DFT results

Lu₂O₂(CN₂) (P3̄m1) by r2SCAN => volume 13.2 Å³/atom
Ga₂(PO₄)F₃ (R3) by r2SCAN => volume 14.3 Å³/atom
MnRhIr (Pnma) by r2SCAN => volume 13.8 Å³/atom
lead bromochloride (PbBrCl) (Pnma) by HSEsol => theoretical least direct gap 4.45 eV, density 6.67 g/cm³, energy above competing phases -9 meV/atom
Sc4Be3Ge4 (C2/m) by r2SCAN => formation energy -0.58 eV/atom
Cs2TaVBr6 (P-3m1) by r2SCAN+U+rVV10 => theoretical band gap 1.30 eV
Cd₄SbI₅ (Cm) by r2SCAN => net magnetic moment 0.00 μB/atom
Nb4B3C (Cmcm) by PBE => net magnetic moment 0.00 μB/atom
CrHfF₆ (I4/mmm) by HSE06 => theoretical band gap 3.89 eV
Fe₂GaVO₆ (R3) by r2SCAN+U => formation energy -2.00 eV/atom
YAl3C3 (P63/mmc) by r2SCAN+D3 => formation energy -0.45 eV/atom
Zn2Ni3RuO8 (R-3m) by r2SCAN => largest atomic moment 1.41 μB, magnetisation 0.16 T, size of the spin polarisation at Fermi level 100 %, lead of parallel spins over the best other order -70 meV per magnetic atom
Nb₃MnCo₄B₂ (P4/mbm) by r2SCAN => volume 11.6 Å³/atom
Sr₂AlUO₆ (Fm3̄m) by r2SCAN+U => formation energy -3.43 eV/atom
LiCuI2 (P3m1) by r2SCAN+rVV10 => bulk modulus 28 GPa
NaBaH₃ (Pm3̄m) by r2SCAN => volume 15.3 Å³/atom
Hg2Zn2OF6 (Fd-3m) by r2SCAN => net magnetic moment 0.00 μB/atom
K₂NaMoF₆ (Fm3̄m) by r2SCAN => density 3.39 g/cm³, energy above competing phases 7 meV/atom, cohesive energy 4.30 eV/atom; vs observed: density = 3.2 g/cm³ (elpasolite, powder)
La₂PoTe (R3̄m) by r2SCAN+rVV10 => net magnetic moment 0.00 μB/atom
Li₃Fe₂O₅ (C2/m) by r2SCAN+U => density 4.06 g/cm³, energy above competing phases 20 meV/atom
barium iodate (Ba(IO₃)₂) (C2/c) by PBE => volume 21.0 Å³/atom
GdWP (P6̄2m) by r2SCAN => bulk modulus 142 GPa
HoOsB₂ (Pnma) by PBE => bulk modulus 211 GPa
ThC7 (C2/m) by r2SCAN => density 6.02 g/cm³, energy above competing phases 73 meV/atom, cohesive energy 7.48 eV/atom, states at Fermi level 0.28 per eV per atom